{"formula": "ZrTiSi2", "sg": "Amm2", "xc": "SevenNet-l3i5 (machine-learned potential)", "lowest Γ-point phonon frequency excluding acoustic modes (imaginary reported as negative) [1/cm]": 147.5}
{"formula": "KGaSi", "sg": "P6_3/mmc", "xc": "LDA", "lowest Γ-point phonon frequency excluding acoustic modes (imaginary reported as negative) [1/cm]": 52.48}
{"formula": "BaSrGe4P4", "sg": "P2/m", "xc": "rVV10", "lowest Γ-point phonon frequency excluding acoustic modes (imaginary reported as negative) [1/cm]": 68.05}
{"formula": "Cd2Hg2SeS2Te", "sg": "Pm", "xc": "r2SCAN", "remark": "doubtful: differences from other cells or methods may come from unequal k-meshes, smearings or other settings", "lowest Γ-point phonon frequency excluding acoustic modes (imaginary reported as negative) [1/cm]": 13.59}
{"formula": "Cu2Sb-type MnAlGe", "sg": "P4/nmm", "case": "+2% uniaxial strain parallel to [001]", "xc": "PBEsol", "lowest Γ-point phonon frequency excluding acoustic modes (imaginary reported as negative) [1/cm]": 123.9}
{"formula": "La2PdCu3", "sg": "Pmm2", "xc": "PET-OMat-S (machine-learned potential)", "lowest Γ-point phonon frequency excluding acoustic modes (imaginary reported as negative) [1/cm]": 61.87}
{"formula": "CdSn2Se2Te", "sg": "P3m1", "case": "(0001) biaxial strain, ε = +1.5%", "xc": "PBEsol", "lowest Γ-point phonon frequency excluding acoustic modes (imaginary reported as negative) [1/cm]": 47.11}
{"formula": "Ir2CuZn", "sg": "P4mm", "case": "-1.5% uniaxial strain parallel to [100]", "xc": "HSE06", "lowest Γ-point phonon frequency excluding acoustic modes (imaginary reported as negative) [1/cm]": 107.2}